| crystal | system | functional | remark | result |
|---|---|---|---|---|
| MeCN adsorbed on bare Cu(111) | not dissociated, surface concentration 1.14E14 cm-2 | r2SCAN+rVV10 | - | Q_Bader(adsorbate), net -0.01 e; ΔWF on adsorption -1.58 eV |
| SiMe3(NHSiMe3) adsorbed on TiN(111), with a full layer of NH in the places of the next N | not dissociated, surface concentration 0.68E14 cm-2 | r2SCAN+rVV10 | an idealized termination | Q_Bader(adsorbate), net -0.01 e; ΔWF on adsorption 0.16 eV |
| Ni(tmeda) adsorbed on Si-terminated NiSi2(111) | tmeda: tetramethylethylenediamine | rev-vdW-DF2 | - | adsorbate net charge from Bader charge analysis 0.04 e; adsorption-induced work function change at a coverage of one adsorbate per 1.15 nm² -1.71 eV; upper end of the adsorbate's harmonic vibrational spectrum 3039 1/cm |
| Al(CH3)2 adsorbed on Al-terminated RuAl(100) | - | rev-vdW-DF2 | - | adsorbate net charge from Bader charge analysis 0.36 e; adsorption-induced work function change at a coverage of one adsorbate per 1.07 nm² -0.01 eV; upper end of the adsorbate's harmonic vibrational spectrum 2990 1/cm |
| Ta(NH3)Br4 adsorbed on (10-11)-oriented ε-TaN terminated by nitrogen atoms | - | rev-vdW-DF2 | some starts fell apart, so it may be short-lived | adsorbate net charge from Bader charge analysis -0.43 e; adsorption-induced work function change at a coverage of one adsorbate per 1.12 nm² 0.38 eV; upper end of the adsorbate's harmonic vibrational spectrum 3418 1/cm |
| CH3NH on Al/Co-terminated CoAl(110) | - | rev-vdW-DF2 | - | adsorbate net charge from Bader charge analysis -0.66 e; adsorption-induced work function change at a coverage of one adsorbate per 0.91 nm² -0.57 eV; upper end of the adsorbate's harmonic vibrational spectrum 3333 1/cm |
| Al(CH3)3F_ads on molybdenum (321) | - | rev-vdW-DF2 | a bond is so stretched that an adsorbate may be little more than its pieces | adsorbate net charge from Bader charge analysis -0.72 e; adsorption-induced work function change at a coverage of one adsorbate per 1.11 nm² -0.12 eV; upper end of the adsorbate's harmonic vibrational spectrum 3010 1/cm |
| c-CH2CH2CH2CHCHCH/Ru(10-15) | - | rev-vdW-DF2 | - | adsorbate net charge from Bader charge analysis -0.26 e; adsorption-induced work function change at a coverage of one adsorbate per 1.35 nm² -0.47 eV; upper end of the adsorbate's harmonic vibrational spectrum 3057 1/cm |